Calculated properties

formula	symmetry	system	functional	remark	result
In2Mg	I41/amd, #141	-	r²SCAN, for the best-conducting or the mean polarisation	-	Epl of the lowest plasmon mode (best-conducting or average polarization) 11.53 eV
PdCa3Sr	Aem2, #39	-	r²SCAN, for the best-conducting or the mean polarisation	-	Epl of the lowest plasmon mode (best-conducting or average polarization) 8.74 eV
Sr2C7P	P-1	wavelength: 633, thickness: 10	r²SCAN, for the best-conducting or the mean polarisation	-	Epl of the lowest plasmon mode (best-conducting or average polarization) 1.73 eV
YGeS	P4/nmm	wavelength: 633, thickness: 10	r²SCAN, for the best-conducting or the mean polarisation	above a zero of ε1 at 2.74 eV that is too damped to count	Epl of the lowest plasmon mode (best-conducting or average polarization) 17.44 eV
HfScN2	P4/mmm, #123	-	r²SCAN, for the best-conducting or the mean polarisation	-	Epl of the lowest plasmon mode (best-conducting or average polarization) 2.53 eV
Tl2PdSr	Cmcm, #63	-	r²SCAN+rVV10, for the best-conducting or the mean polarisation	-	Epl of the lowest plasmon mode (best-conducting or average polarization) 10.64 eV
Cu4KP2	R-3m, #166	wavelength: 633, thickness: 10	PBE, for the best-conducting or the mean polarisation	-	Epl of the lowest plasmon mode (best-conducting or average polarization) 1.33 eV
CsCl-type HgCa	-	-	r²SCAN, for the best-conducting or the mean polarisation	-	Epl of the lowest plasmon mode (best-conducting or average polarization) 6.83 eV
Sn3Cd3Lu2	R-3m, #166	-	r²SCAN+rVV10, for the best-conducting or the mean polarisation	-	Epl of the lowest plasmon mode (best-conducting or average polarization) 13.06 eV
InTlTe	P-3m1, #164	wavelength: 633, thickness: 10	r²SCAN+rVV10, for the best-conducting or the mean polarisation	-	Epl of the lowest plasmon mode (best-conducting or average polarization) 5.76 eV; photon energy at which the imaginary part of the interband dielectric function reaches 1 (highest-conductivity polarization or polarization average) 0.49 eV
Heusler ScPd2In	Fm-3m	wavelength: 633, thickness: 10	PBEsol, for the best-conducting or the mean polarisation	-	Epl of the lowest plasmon mode (best-conducting or average polarization) 11.90 eV
K2Sr2Pt	R-3m	-	r²SCAN+rVV10, for the best-conducting or the mean polarisation	-	Epl of the lowest plasmon mode (best-conducting or average polarization) 4.21 eV
SrCu2Ga	R-3m	wavelength: 555, thickness: 10	PBEsol, for the best-conducting or the mean polarisation	-	Epl of the lowest plasmon mode (best-conducting or average polarization) 3.04 eV
copper(II) sulfide (CuS)	P-6m2, #187	-	r²SCAN, for the best-conducting or the mean polarisation	-	Epl of the lowest plasmon mode (best-conducting or average polarization) 1.71 eV
SnPdLi2	Fm-3m, #225	-	r²SCAN, for the best-conducting or the mean polarisation	-	Epl of the lowest plasmon mode (best-conducting or average polarization) 5.83 eV
AgBr2	C2/m	wavelength: 633, thickness: 10	r²SCAN, for the best-conducting or the mean polarisation	-	Epl of the lowest plasmon mode (best-conducting or average polarization) 3.31 eV; photon energy at which the imaginary part of the interband dielectric function reaches 1 (highest-conductivity polarization or polarization average) 0.93 eV
AlHgCa2	P4/mmm, #123	-	r²SCAN, for the best-conducting or the mean polarisation	-	Epl of the lowest plasmon mode (best-conducting or average polarization) 9.53 eV
Th3TlC	Pm-3m	-	r²SCAN, for the best-conducting or the mean polarisation	-	Epl of the lowest plasmon mode (best-conducting or average polarization) 13.44 eV
PdSn2	Cmce	-	r²SCAN, for the best-conducting or the mean polarisation	-	Epl of the lowest plasmon mode (best-conducting or average polarization) 13.61 eV
Ta2Te	P4/nmm, #129	-	r²SCAN+rVV10, for the best-conducting or the mean polarisation	-	Epl of the lowest plasmon mode (best-conducting or average polarization) 20.66 eV
SrMo2O6	Fm-3m	-	r²SCAN, for the best-conducting or the mean polarisation	-	Epl of the lowest plasmon mode (best-conducting or average polarization) 2.23 eV
Y4S5	I4/m, #87	-	r²SCAN, for the best-conducting or the mean polarisation	-	Epl of the lowest plasmon mode (best-conducting or average polarization) 2.01 eV
PdLaSi3	I4mm, #107	-	r²SCAN, for the best-conducting or the mean polarisation	-	Epl of the lowest plasmon mode (best-conducting or average polarization) 15.62 eV
Sr3PdGa5	P-62m	wavelength: 633, thickness: 10	PBEsol, for the best-conducting or the mean polarisation	-	Epl of the lowest plasmon mode (best-conducting or average polarization) 11.67 eV
Zn3Ni2Y	P6/mmm, #191	wavelength: 633, thickness: 10	PBEsol, for the best-conducting or the mean polarisation	-	Epl of the lowest plasmon mode (best-conducting or average polarization) 13.08 eV
B2 GaNi	-	-	r²SCAN, for the best-conducting or the mean polarisation	above a zero of ε1 at 1.81 eV that is too damped to count	Epl of the lowest plasmon mode (best-conducting or average polarization) 17.96 eV
Heusler YPd2Pb	Fm-3m	-	r²SCAN, for the best-conducting or the mean polarisation	-	Epl of the lowest plasmon mode (best-conducting or average polarization) 12.20 eV
Sn2PtNiMg2	P-4m2, #115	-	r²SCAN, for the best-conducting or the mean polarisation	-	Epl of the lowest plasmon mode (best-conducting or average polarization) 14.73 eV
Cd6K4As5	I4/mmm, #139	wavelength: 1550, thickness: 10	r²SCAN, for the best-conducting or the mean polarisation	-	Epl of the lowest plasmon mode (best-conducting or average polarization) 0.88 eV
AlMgGe	P4/nmm, #129	-	r²SCAN, for the best-conducting or the mean polarisation	-	Epl of the lowest plasmon mode (best-conducting or average polarization) 15.07 eV
AcBiSe	I4/mmm	-	r²SCAN, for the best-conducting or the mean polarisation	above a zero of ε1 at 2.15 eV that is too damped to count	Epl of the lowest plasmon mode (best-conducting or average polarization) 11.78 eV
Na4In2PbSn	Pmmm	-	r²SCAN+rVV10, for the best-conducting or the mean polarisation	-	Epl of the lowest plasmon mode (best-conducting or average polarization) 11.34 eV